DFT results

HfSnTaSe6 in No. 146 by LDA (remark: doubtful: it includes the strain energy of another functional's geometry) => energy of mixing from Hf2TaSe6 and Sn2TaSe6 in the R-3 structure 16.51 meV/atom